Calculated properties

Within r2SCAN, RuCoMg2Ge2 (space group Ibam) is found to have a logarithmic volume derivative of the magnetic moment of 5.62 and a hydrostatic bulk modulus of 99.4 GPa.
Sc4CoPt3 (space group I4/mmm) was studied in r2SCAN, where its logarithmic volume derivative of the magnetic moment equals 1.01 and its hydrostatic bulk modulus equals 133 GPa.